PBEsol run on Ti₂WCo₉ intermetallic [R3m, no. 160], neutral titanium on the cobalt site (TiCo) (site 1 of 3), 36-atom host supercell, chemical potentials taken from the elemental phases finished: E_form = 0.3 eV